Computed values

According to r²SCAN, a Sr dopant on a Zr site (Sr_Zr) in ZrSi2 (space group C2/c) (1 in every 10 substituted) has a density of states within about 0.4 eV of the Fermi energy of 0.196 states/eV per atom.
At the r²SCAN level, a neutral Mo-on-W antisite in TaW2Mo5 (space group I4/mmm) (32-atom cell) shows a density of states within about 0.4 eV of the Fermi energy of 0.464 states/eV per atom.